DFT results

Calculations on Hf5NbN6 (P-3m1) with DFT (PBE) yield a mean atomic volume of 11.5 Å³/atom.
With TPSS, we obtain for ScBN2 (Pmm2) a CBM effective mass of 0.53 m_0.
Calculations on ScIn₂GaN₄ (Cm) with DFT (PBE) yield a mean Sc-site bond distance (CN = 4) of 2.100 angstrom.
Calculations on GaAlSb₂ (P4̄m2) with DFT (PBEsol) yield a mean atomic volume of 28.8 Å³/atom.